First-principles data

Task: estimate the DFT-PBE result for a (10-10) surface slab of Sn2CdNi (around 7 Å in thickness, indices relative to the ordered structure's axes, outermost Sn exchanged for Ga).
Answer: density of states within about 0.2 eV of the Fermi level 0.428 states/eV per atom

Task: estimate the DFT-r2SCAN result for a neutral Si monovacancy (V(Si)) in Ru2LaSi2 [I4/mmm, tetragonal] (supercell of 25 atoms).
Answer: density of states within about 0.4 eV of the Fermi level 0.582 states/eV per atom

Q: What does WC give for CoZnPt2O4 [P2/m, monoclinic] (remark: doubtful)?
A: The density of states within about 0.4 eV of the Fermi level is 0.507 states/eV per atom.

Q: What does CHGNet 0.3.0 (machine-learned potential) give for NiFeC2O6 [R-3, rhombohedral]?
A: The shear modulus (Hill average) is 29.48 GPa, the Young's modulus (Hill average) is 79.55 GPa, the highest zone-centre vibration of the computed cell is 1220 cm⁻¹, the energy of mixing from FeCO3 and NiCO3 in the R-3c structure is -7.178 meV/atom, the Poisson's ratio (Hill average) is 0.349 and the longitudinal speed of sound in a polycrystal is 5.648 km/s.

Q: What does DFT-PBEsol give for the (10-10) surface of Al2InScO6 [P-3m1, trigonal] (t_film = 8.4 Å)?
A: The electron affinity is 3.91 eV.

Task: estimate the DFT-PBE result for Ga3PAsSb [Cm, monoclinic].
Answer: shear modulus (Hill average) 38.60 GPa, Young's modulus (Hill average) 94.79 GPa, Poisson's ratio (Hill average) 0.228, Vickers hardness (empirical estimate) 5.829 GPa, longitudinal speed of sound in a polycrystal 4.720 km/s and transverse speed of sound in a polycrystal 2.803 km/s

Task: estimate the DFT-PBEsol result for Pb2Sn4Se3Te3 [P2/m].
Answer: bulk modulus 50 GPa

Task: estimate the r2SCAN+rVV10 result for Cd2ZnMg4O7 [Cm, monoclinic].
Answer: hole mass (harmonic mean over directions) 1.277 m_e and energy of mixing from Mg4Zn3O7 and Mg4Cd3O7 in the C2/m structure 19.57 meV/atom

Q: What does MACE-MPA-0+D3(BJ) (machine-learned potential) give for MgTaNbO6 [P42nm]?
A: The energy of formation is -2.94 eV/atom.

Q: What does DFT (LDA) give for a neutral Si monovacancy (V(Si)) in TiSiO4 [F-43m, cubic] (supercell of 24 atoms)?
A: The net spin moment of the cell is 4 μB and the largest spin moment on one atom is 0.684 μB.

Task: estimate the PET-MAD-S 1.6 (machine-learned potential) result for SnZn4GeSi2N8 [P1, triclinic].
Answer: bulk modulus 180 GPa

Task: estimate the DFT (LDA) result for the (001) surface of ZnMg2O3 [Immm, orthorhombic] (t_film = 18.2 Å) (remark: doubtful: it includes the strain energy of another functional's geometry).
Answer: surface energy 2.34 J/m2

Q: What does HSE03 give for ScAlIn2O6 [R3] (remark: doubtful: it includes the strain energy of another functional's geometry)?
A: The energy of mixing from ScInO3 and AlInO3 in the R3c structure is 9.833 meV/atom.

Q: What does MACE-MPA-0 (machine-learned potential) give for the (110) surface of CuNiCo [I4mm, tetragonal] (t_film = 5.2 Å)?
A: The surface energy is 2.01 J/m2.

Q: What does rev-vdW-DF2 give for an isolated sheet of orthorhombic GeS (2-layer-thick film)?
A: The mean electron mass is 1.28 m_e.

Q: What does revTPSS give for neutral antisite Se on the S sublattice (Se(S)) (next to 3 Sn) in SnGeSSe [Pm, monoclinic] (32-atom supercell, referenced to the pure elements) (remark: doubtful: it includes the strain energy of another functional's geometry)?
A: The defect formation energy is 0.03 eV.

Q: What does DFT-r2SCAN give for ZnLaO2 [P4/mmm, tetragonal]?
A: The density of states within about 0.4 eV of the Fermi level is 0.257 states/eV per atom.

Task: estimate the DFT-PBEsol result for the neutral Ge self-interstitial (Ge(i)) in ordered Ge1.5Si1.5N4 [P-6, hexagonal] (28-atom supercell, referenced to the pure elements).
Answer: defect formation energy 4.85 eV

Q: What does DFT-PBEsol give for the (11-20) surface of GaAlNAs [P3m1] (5.4 Å film)?
A: The electron affinity is 4.62 eV.

Q: What does rSCAN give for the neutral C self-interstitial (C(i)) in wurtzite SiC (supercell of 36 atoms)?
A: The net spin moment of the cell is 2 μB and the largest spin moment on one atom is 0.370 μB.

Task: estimate the DFT-PBE result for PdNiSi4 [R-3m].
Answer: density of states within about 0.2 eV of the Fermi level 0.331 states/eV per atom

Task: estimate the DFT-PBE result for InAl7P4As2Sb2 [Cm, monoclinic] (remark: doubtful: it includes the strain energy of another functional's geometry).
Answer: energy of formation -0.39 eV/atom

Task: estimate the DFT-PBEsol result for a neutral Si vacancy (site 7 of 8) in GeSi15 [Amm2] (32-atom cell).
Answer: theoretical gap between filled and empty levels 0.000 eV

Q: What does DFT-PBEsol give for Ga incorporated on the Ge sublattice (Ga(Ge)) in Ge2SiN4 [I-42d, tetragonal] (site fraction 1/8)?
A: The net spin moment of the cell is 1 μB and the largest spin moment on one atom is 0.076 μB.

Task: estimate the PBE+D3(BJ) result for LiCuHf2Se5 [Cmcm].
Answer: volume 21.2 Å³/atom

Q: What does r2SCAN+D3(BJ) give for a neutral S vacancy in demicheleite-(Br) (BiSBr) [Pnma] (24-atom cell, from the pure elements)?
A: The defect formation energy is 1.80 eV.

Q: What does DFT-PBE give for the (010) surface of Ta2GeTe [Imm2, orthorhombic] (t_film = 7.2 Å) (remark: doubtful: it includes the strain energy of another functional's geometry)?
A: The surface energy is 1.68 J/m2.

Task: estimate the DFT-PBE result for the (0001) surface of hcp Rh (t_film = 6.6 Å).
Answer: density of states within about 0.2 eV of the Fermi level 2.188 states/eV per atom

Task: estimate the DFT (LDA) result for the (100) surface of ordered W0.6Mo0.4 [C2/m, monoclinic] (t_film = 19.2 Å).
Answer: density of states within about 0.2 eV of the Fermi level 0.672 states/eV per atom

Q: What does DFT-PBEsol give for anti-Ruddlesden–Popper Bi2Ca4O?
A: The hole mass (harmonic mean over directions) is 0.177 m_e.

Task: estimate the DFT-PBEsol result for the (001) surface of rock-salt AlAs (t_film = 13.1 Å).
Answer: work function 4.76 eV

Q: What does HSE03 give for a sheet of CrSBr?
A: The largest spin moment on one atom is 3.118 μB.